DFT results

1. vapor-phase conversion of Ta(CH$_3$)$_3$Cl$_2$ and Si$_2$H$_6$ into TaH(CH$_3$)$_3$Cl and SiH$_3$SiH$_2$Cl by exchange of ligands: transition-state theory with Eckart tunneling on PW6B95-D3(BJ)//ωB97X-D3(BJ) (remark: not checked against measurements) log10 of the rate constant in cm³ molecule⁻¹ s⁻¹ (100 °C, high-pressure limit) -29.2, log10 of the rate constant in cm³ molecule⁻¹ s⁻¹ (200 °C, high-pressure limit) -26.0, log10 of the rate constant in cm³ molecule⁻¹ s⁻¹ (300 °C, high-pressure limit) -24.0, log10 of the rate constant in cm³ molecule⁻¹ s⁻¹ (400 °C, high-pressure limit) -22.5
2. glassy ZrO$_2$, reaction Zr-O + H2 → Zr-H + H-O of one molecule with one Zr-O bond, lowest found in a search over such bonds: PBE0-D3(BJ) on r²SCAN+rVV10 geometries (remark: the same calculation in r2SCAN+rVV10 missed its lab check on reaction energies; a learned potential made the glass; the search is unsure in glasses with a metal; the attacked bond doesn't fully break; includes a lasting rearrangement of the glass) reaction energy (from the free gas and the empty glass, negative if favourable) 0.18 eV
3. isolated neutral N–O atom pair, lowest electronic state found, head-on collision, by centre-of-mass energy: scalar-relativistic CCSD(T) (remark: not checked against measurements) distance of closest approach (at 1000 eV) 0.2326 Å, distance of closest approach (at 3000 eV) 0.1281 Å
4. amorphous In-Ga-Zn oxide (In:Ga:Zn = 4:1:1), O atom (bonded to 3 In and 1 Zn; 3.70 Å from the defect) at an O vacancy holding one H (charge -1; as H on metal; the missing O was bonded to 3 In and 1 Zn; nearest metals Zn at 1.6 Å, In at 2.1 Å, In at 2.2 Å, In at 3.6 Å and In at 3.7 Å): LAK on r²SCAN geometries (remark: such values missed their lab check; a learned potential made the glass; it may ionize in a larger cell; metals trap two of the electrons, and in HSE06 such forms are almost never as stable as charge +1; includes a lasting rearrangement of the glass) quadrupole coupling C_Q of ¹⁷O -2.95 MHz
5. gas-phase reaction ZrEtCl3 → ZrEtCl2 + Cl: a collision-limit estimate on r²SCAN-D4//PBE0-D3(BJ) (remark: not checked against measurements) log10 of an upper bound on the high-pressure rate constant in s⁻¹ (200 °C) -37.7, log10 of an upper bound on the high-pressure rate constant in s⁻¹ (300 °C) -28.2, log10 of an upper bound on the high-pressure rate constant in s⁻¹ (400 °C) -21.6
6. NH$_2$ on the fully Si–H terminated Si(111) surface, coverage 0.87 per nm², intact: r²SCAN+rVV10 (remark: at best metastable, as a reacted form is lower in r2SCAN+rVV10; a bond of the surface opens; some Bader basins are ill defined) net Bader charge on the adsorbate -0.79 e
7. CoSi [P213], Fe on Si's site: RPBE local magnetic moment of the Fe defect atom along the cell's 2.84 μB
8. gas-phase dissociative electron attachment e⁻ + SnMe(OH)2 → Sn(OH)2⁻ + CH3: r²SCAN-D4//ωB97X-D3(BJ) (remark: not checked against measurements) thermochemical threshold energy at 0 K 0.14 eV
9. reaction SF$_3$Br⁺(g) → SF$_2$Br(g) + F⁺(g): ωB97M-V//ωB97X-D3(BJ) (remark: not checked against measurements) dissociation energy at 0 K 11.56 eV
10. *CH$_3$CH$_2$OH + *O → *CH$_3$CH$_2$O + *OH on Mo(110): non-spin-polarized r²SCAN+rVV10//rev-vdW-DF2 (remark: the same calculation in rev-vdW-DF2 missed its lab check; these minima needn't be the lowest) forward barrier from the local minimum just before the transition state 0.175 eV, reverse barrier from the local minimum just after the transition state 0.220 eV
11. amorphous In-Ga-Zn-O (In:Ga:Zn = 5:1:6), O atom (bonded to 4 Zn; 3.41 Å from the defect) at an O vacancy (charge 0; the missing O was bonded to 2 In and 2 Zn; nearest metals Zn at 2.1 Å, In at 2.3 Å, Zn at 2.3 Å, In at 2.5 Å and Zn at 2.9 Å): r2SCAN meta-GGA (remark: not checked against measurements; a learned potential made the glass; it may ionize in a larger cell; with the core hole its sign may differ) initial-state O 1s binding-energy shift (relative to its element's mean in the defect-free film) 0.13 eV, initial-state O 1s binding-energy shift (relative to the same atom without the defect) 0.26 eV
12. gaseous octamethylcyclotetrasiloxane (OMCTS), C atom (bonded to 3 H and Si; one of 8 alike), isolated molecule: r²SCAN ΔSCF on r²SCAN+rVV10 geometries core-level C 1s binding energy (from the vacuum level, calibrated to one measured line) 289.77 eV, core-level C 1s binding-energy shift (relative to C bonded to 4 H in gaseous CH4) -1.07 eV, initial-state part of the C 1s shift (relative to C bonded to 4 H in gaseous CH4) -0.19 eV, final-state (screening) part of the C 1s shift (relative to C bonded to 4 H in gaseous CH4) -0.88 eV
13. NTa [P$\bar{6}$m2], free-standing (0001) slab, 0.72 nm thick,, 5 atomic layers, both faces Ta-terminated, 300 K, current along [1-100]: PBEsol + non-self-consistent spin-orbit coupling on rescaled r²SCAN geometries (remark: not checked against measurements; functionals differ widely on its moments) ballistic conductance per width (Fermi level shifted by -0.2 eV) 9.34 G₀/nm, ballistic conductance per width (Fermi level shifted by -0.1 eV) 8.74 G₀/nm, ballistic conductance per width (Fermi level shifted by +0.1 eV) 6.79 G₀/nm, ballistic conductance per width (Fermi level shifted by +0.2 eV) 5.42 G₀/nm
14. polar orthorhombic (Pca21) HfO2 with V on 6.25% of the cation sites and N on 3.12% of the anion sites, stress-free, one quasi-random Hf30V2O62N2 cell: r2SCAN meta-GGA (remark: not checked against measurements) Hill bulk modulus 190 GPa, Hill shear modulus 105 GPa
15. SrTiO$_3$ perovskite, (110) film at +1% biaxial strain, space group Cc: HSE06 on r²SCAN+rVV10 geometries (remark: not checked against measurements; its symmetry isn't settled) calculated band gap 3.46 eV
16. GaInO$_4$Zn [P2/m], N interstitial defect (N$_{i}$), Ga and Zn ordered in rows, charge +2, spin 1/2, about Cs symmetry, nucleus: In with 6 O at 2.10 to 2.39 Å, 3.07 Å from the atom with the most spin, mean of 2 alike: DD-PBE0 on HSE06 geometries (remark: the isotropic part lacks core polarization) isotropic ¹¹⁵In hyperfine coupling a 50.1 MHz, axial ¹¹⁵In hyperfine coupling b (A∥ = a + 2b) 3.18 MHz
17. AlNi$_3$ [Pm$\bar{3}$m], migration of the B interstitial: PBEsol + harmonic transition-state theory on rescaled r²SCAN geometries and vibrations (remark: not checked against measurements; run without spin, though r2SCAN would give the crystal moments) log10 of the diffusivity in m²/s (100 °C) -40.1, log10 of the diffusivity in m²/s (400 °C) -24.6, log10 of the diffusivity in m²/s (800 °C) -17.4, activation energy of diffusion (Arrhenius slope at 400 °C) 2.58 eV, log10 of the diffusion prefactor D0 in m²/s (400 °C) -5.3
18. dehydrated a-SiO$_2$ (1.4 free OH nm⁻², strained and exposed Si), reaction MoO2Cl2 → MoO2Cl2* (in which the surface's O-Si bond parts) at a full inhibitor layer of aniline (bound by aniline → C6H6N* + H*; 1.4 per nm²), 1.45 nm² cell, gas at 10 Pa: transition-state theory on rev-vdW-DF2//r²SCAN+rVV10 (remark: not checked against measurements; one patch of a glass that a learned potential made; the product can fall back, so it assumes a further step that takes 1 s; the slab has a lower form; with estimated vibrations) log10 of the net rate per site in s⁻¹, ignoring competing reactions (250 °C) -5.5, log10 of the net rate per site in s⁻¹, ignoring competing reactions (400 °C) -7.5, log10 of the net rate per site in s⁻¹, ignoring competing reactions (550 °C) -8.7
19. OH_ads → H_ads + O_ads on Al$_3$Ta(110), Al-terminated: optB88-vdW//rev-vdW-DF2 (remark: the same calculation in rev-vdW-DF2 missed its lab check) activation barrier from the adsorbed reactant 0.95 eV
20. attack of OH⁻ on Si(OH)$_2$F-CH$_2$SiH$_3$ (a cluster representing SiC or SiCO) with Si–C cleavage in water, 3 further explicit waters, etchant at 1 mol/L, associative path: DLPNO-CCSD(T)/CBS//B3LYP-D4 plus ωB97M-V/SMD solvation (remark: this method missed its lab check) Gibbs energy of the reactant complex relative to the separated reactants (25 °C) -20.8 kJ/mol, Gibbs energy of the first transition state relative to the separated reactants (Si-O forms and 2 H transfers, 25 °C) 42.5 kJ/mol, Gibbs energy of the intermediate relative to the separated reactants (adduct, 25 °C) 0.0 kJ/mol, Gibbs energy of the second transition state relative to the separated reactants (Si-C breaks and H transfer, 25 °C) 95.5 kJ/mol, Gibbs energy of the product complex relative to the separated reactants (25 °C) -98.2 kJ/mol
21. a free-standing (110) film of 6 cation layers cut from tetragonal (P42/nmc) Hf0.5Zr0.5O2, indexed on a 3.6 × 3.6 × 5.2 Å cell, Hf and Zr in alternate planes, with 2 × (O replaced by NH) on each face per 26 Å² cell: r²SCAN+rVV10 (remark: not checked against measurements; it may have no barrier to the lower form; only metastable) mean bond length in cation layer 1 (counted from the surface, mean of both faces) 2.091 Å, mean bond length in cation layer 2 (counted from the surface, mean of both faces) 2.151 Å, mean bond length in cation layer 3 (counted from the surface, mean of both faces) 2.144 Å
22. the gas-phase reaction MoO2H2 → MoO2H + H: a collision-limit estimate on CCSD(T)//PBE0-D3(BJ) (remark: not checked against measurements) log10 of an upper bound on the high-pressure rate constant in s⁻¹ (200 °C) -16.1, log10 of an upper bound on the high-pressure rate constant in s⁻¹ (300 °C) -10.3, log10 of an upper bound on the high-pressure rate constant in s⁻¹ (400 °C) -6.2
23. clean (110)-oriented RuAl surface, O atom (bonded to H and C, and to Al of the surface; donating an H bond to O) of intact adsorbed acetylacetone (enol), coverage 1.00 per nm²: r²SCAN ΔSCF on r²SCAN+rVV10 geometries (remark: not checked against measurements) core-level O 1s binding-energy shift (relative to O bonded to H and C in gaseous Hacac, after adding the adsorbate-free surface's work function) -1.38 eV, initial-state part of the O 1s shift (relative to O bonded to H and C in gaseous Hacac, after adding the adsorbate-free surface's work function) 1.29 eV, final-state (screening) part of the O 1s shift (relative to O bonded to H and C in gaseous Hacac, after adding the adsorbate-free surface's work function) -2.67 eV
24. hexagonal BN, Rh substituting for B (RhB), in the growth that favours it most, with chemical potentials relative to the elements of 0 eV for Rh and -1.77 eV for B: r²SCAN+rVV10 with HSE06 band edges (remark: not converged with the cell's size; not checked against measurements) formation energy with Fermi level at valence band top (charge +1) 4.36 eV, formation energy with Fermi level at valence band top (charge 0) 5.75 eV, formation energy with Fermi level at valence band top (charge -1) 9.52 eV, formation energy with Fermi level at valence band top (charge -2) 14.26 eV, formation energy with Fermi level in mid gap 5.75 eV
25. amorphous In-Ga-Zn-O (In:Ga:Zn = 4:2:3), Ga atom (bonded to 4 O; to 5 O without the defect; 2.11 Å from the defect) at an O vacancy (charge +2; the missing O was bonded to 2 In, 1 Ga and 1 Zn; nearest metals Ga at 2.1 Å, In at 2.4 Å, In at 2.5 Å, Zn at 2.7 Å and In at 3.0 Å): HSE06 on r²SCAN geometries (remark: such values missed their lab check; a learned potential made the glass) quadrupole coupling C_Q of ⁷¹Ga 18.9 MHz
26. bare amorphous HfO2, etch step F2(g) → 2 F (together on 1 Hf) (F2 breaking its F-F bond), 1.19 nm² cell: ωB97M-V//r²SCAN+rVV10 (remark: not checked against measurements; one patch of a glass that a learned potential made) reaction energy (from the separated reactants to the product) -3.65 eV
27. the gas-phase oxidative addition Pt(CH3)2 + CH3OH → PtH(CH3O)(CH3)2: ωB97X-D3(BJ) Hirshfeld charge on the Pt in the first reactant 0.17 e, O-H distance (reacting bond in the second reactant) 0.96 Å, O-H Mayer bond order (reacting bond in the second reactant) 0.98, Hirshfeld charge on the O in the second reactant -0.26 e
28. P42/nmc HfO$_2$ containing 6.25 cation% Al, 6.25 cation% Sc and compensating vacancies on 3.12% of O sites, stress-free, one quasi-random Hf28Al2Sc2O62 cell: DFT-LDA (remark: the same calculation in r2SCAN+rVV10 missed its lab check; the tetragonal cell is distorted, and is tetragonal only on average) energy relative to the polar Pca21 phase -21.5 meV per formula unit
29. H_i near the o-Hf$_{0.5}$Zr$_{0.5}$O$_2$(100)/a-SiO$_2$ interface, 4.1 Å into the orthorhombic Hf0.5Zr0.5O2 from interface 2, bonded to 1 O at charge +1, bonded to 1 Hf + 2 Zr at charge -1: HISS (remark: one site in one model; one charge is only metastable; the H stays a proton, with its electrons on the stack's own atoms; its depth differs with its charge; the same calculation in HSE06 missed its lab check) transition level above valence band of orthorhombic Hf0.5Zr0.5O2 (+1/0) 6.64 eV
30. gas-phase dissociative electron attachment e⁻ + 2-C5F8 → C2F5⁻ + CF3CC, parent molecule: octafluoro-2-pentyne: r²SCAN-D4//ωB97X-D3(BJ) (remark: not checked against measurements) thermochemical threshold energy at 0 K 3.35 eV
31. defect-free In-O bonding site near the interface of an a-SiO$_2$ film on a-InGaZnO$_4$ (model 2), 0.4 Å into the amorphous SiO2 from interface 1, total charge 0, reaction: among the atoms of In-O + H2, a step that breaks H-H and forms In-H and O-H: r²SCAN + harmonic transition-state theory (remark: one path at one site in one model; a more direct path may be much lower; only H's modes are counted; no tunnelling; not checked against measurements) kinetic isotope effect on the forward rate, hydrogen over deuterium (at 125 °C) 2.2, kinetic isotope effect on the forward rate, hydrogen over deuterium (at 400 °C) 2.1, kinetic isotope effect on the reverse rate, hydrogen over deuterium (at 125 °C) 4.0, kinetic isotope effect on the reverse rate, hydrogen over deuterium (at 400 °C) 2.5
32. amorphous Ta2O5 with 4.7 OH per nm², HfCl4 adsorbed on a full inhibitor layer of (dimethylamino)trimethylsilane (bound by SiMe3(NMe2) + H* → SiC3H9* + C2H7N; 3.9 per nm²), less one molecule per cell,, 1.27 nm² cell, gas at 10 Pa: transition-state theory on rev-vdW-DF2//r²SCAN+rVV10 (remark: not checked against measurements; one patch of a glass that a learned potential made; the slab has a lower form; with estimated vibrations) log10 of the equilibrium fractional coverage by the intact molecule, ignoring reactions (250 °C) -7.9